C4H5O4NS (P-1) by r2SCAN+rVV10 shifted to the HSE06 gap → refractive index at 589 nm (at 34° from a) 1.56, refractive index at 589 nm (nearly perpendicular to the ab plane) 1.71, refractive index at 589 nm (at 22° from b) 1.93
NpAm4O10 (I4/mmm) by DFT-r2SCAN → plasma frequency 1.57 eV, rms Fermi velocity 1.46 ×10⁵ m/s, resistivity times mean free path 30.8 ×10⁻¹⁶ Ω m², lowest plasma frequency 0.87 eV, highest plasma frequency 1.83 eV, resistivity times mean free path along best axis 23.5 ×10⁻¹⁶ Ω m²
RaErAgTe3 (Cmcm) by r2SCAN+rVV10 → volume 32.6 Å³/atom
LaAuSi (P6_3/mmc) by DFT-r2SCAN → colour CIELAB (L*) 68, colour CIELAB (a*) 4, colour CIELAB (b*) 0.00, colour CIELAB (C*) 4